Simulation summary

CdAs2O6 (P-31m) by r²SCANh => theoretical minimum vertical gap between the valence and conduction bands 4.54 eV, crystallographic density Dx 6.03 g/cm^3, energy above the convex hull of competing phases -64 meV/atom
orthorhombic ordered Na0.5Li0.5FeCl3 (Pmn21, orthorhombic) by HSE06 => theoretical minimum vertical gap between the valence and conduction bands 3.79 eV
tetragonal GaInZnTe4 (I-4, tetragonal) by HSE06 => theoretical minimum vertical gap between the valence and conduction bands 1.79 eV
cubic AgNa2Sb (F-43m, cubic) by HSE06 => theoretical minimum vertical gap between the valence and conduction bands 0.29 eV
orthorhombic ThBaO3 (Imma, orthorhombic) by HSE06 => theoretical minimum vertical gap between the valence and conduction bands 5.12 eV, crystallographic density Dx 7.61 g/cm^3 [expt.: ThBaO3 (phase not stated): density 7.66 g/cm³ (given as specific gravity)]
monoclinic CrCl (P2/c, monoclinic) by r²SCAN+U => theoretical minimum vertical gap between the valence and conduction bands 1.25 eV
LaCu3Rh4O12 (Im-3) by r²SCAN => theoretical minimum vertical gap between the valence and conduction bands 0.10 eV
Ba4Fe3NbO12 (R-3m) by r²SCAN+U => theoretical minimum vertical gap between the valence and conduction bands 1.52 eV